compound	symmetry	case	functional	single-atom arsenic binding energy in the host [eV]	relaxation volume of one As interstitial [Å³]	Δμ_tot of the cell upon incorporation of a single As atom [μB]
HfTi2N4	Cmcm	As_i center	r2SCAN meta-GGA	-3.11	17.3	0.00
Zr4N	Cmce	As_i center	r2SCAN meta-GGA	1.09	22.4	0.00